DFT results

[r2SCAN+rVV10] Ga6PAs2Sb3 (space group Cm, #8), neutral V_{Ga} defect (next to 2 As and 2 Sb), simulation box of 36 atoms (remark: doubtful): total spin magnetic moment of the cell = 0.000 Bohr magnetons, largest on-site spin moment = 0.000 Bohr magnetons
[r2SCAN+SOC] YScAl4 (space group F-43m, #216), Zr_{Sc} defect, 1 of 8 replaced (remark: doubtful): substitution energy = -0.2 eV
[PBEsol] BaCu2P2 (space group P4/nmm, #129) (remark: without LO-TO splitting): highest Γ-point phonon frequency = 280 1/cm
[SevenNet-0 (machine-learned potential)] BaCuSn (space group C2/m, #12), (110) face, 8.3 Å slab: surface energy = 0.7 J/m^2